| crystal | symmetry | system | theory | remark | result |
|---|---|---|---|---|---|
| monoclinic HfO2 | P21/c | Zr on Hf's site next to a vacancy of O, on the O site with 4 Hf neighbours at a mean 2.20 Å, net spin 1 μB at charge +1 and 0 μB at charge 0, in a metastable form at charge +1 | HSE06 | such barriers missed their lab check, and real ones can be far lower | classical capture barrier from the configuration-coordinate curves (electron capture at charge +1) 0.33 eV; Marcus capture barrier (electron capture at charge +1) 0.31 eV |
| sapphire (aluminum oxide) | - | Hf replacing Al, net spin 1 μB at charge 0 and 0 μB at charge -1 | r2SCAN | one vibration describes it poorly; such barriers missed their lab check, and real ones can be far lower | classical capture barrier from the configuration-coordinate curves (electron capture at charge 0) 0.58 eV |
| gallium nitride | - | Na replacing Ga, net spin 2 μB at charge 0 and 1 μB at charge -1 | HSE06 | the carrier changes its orbital on the way; from an extrapolated curve; such barriers missed their lab check, and real ones can be far lower | classical capture barrier from the configuration-coordinate curves (hole capture at charge -1) 0.14 eV |
| 4H-silicon carbide | - | Mg-vacancy pair (Mg_Si–V_C), on the hexagonal site of C and the quasi-cubic site of Si, net spin 1 μB at charge -1 and 0 μB at charge -2, in a metastable form at charge -1 | HISS | such barriers missed their lab check, and real ones can be far lower | classical capture barrier from the configuration-coordinate curves (electron capture at charge -1) 0.00 eV; Marcus capture barrier (electron capture at charge -1) 0.00 eV |
| β-silicon nitride | - | Si-on-N antisite defect, on the N site with 3 Si neighbours at a mean 1.73 Å, net spin 1 μB at charge 0 and 0 μB at charge -1, in a metastable form at charge -1 | HSE06 | one charge is never the lowest (negative U); such barriers missed their lab check, and real ones can be far lower | classical capture barrier from the configuration-coordinate curves (electron capture at charge 0) 0.28 eV; Marcus capture barrier (electron capture at charge 0) 0.28 eV |
| monoclinic zirconium dioxide | P2_1/c | Zr-site vacancy, net spin 0 μB at charge -2 and 1 μB at charge -3, in a metastable form at charge -3 | r2SCAN | one charge is never the lowest (negative U); one vibration describes it poorly; such barriers missed their lab check, and real ones can be far lower | classical capture barrier from the configuration-coordinate curves (electron capture at charge -2) 0.19 eV |
| aluminum nitride | - | Si replacing Al, net spin 1 μB at charge 0 and 0 μB at charge -1 | DD-r2SCAN | one charge is never the lowest (negative U); a lower electronic state was found; such barriers missed their lab check, and real ones can be far lower | classical capture barrier from the configuration-coordinate curves (electron capture at charge 0) 0.19 eV; Marcus capture barrier (electron capture at charge 0) 0.16 eV |
| IGZO | P2/m | Tc replacing Ga, with its cations ordered, net spin 2 μB at charge +2 and 3 μB at charge +1 | DD-r2SCAN | from an extrapolated curve; such barriers missed their lab check, and real ones can be far lower | classical capture barrier from the configuration-coordinate curves (electron capture at charge +2) 0.01 eV |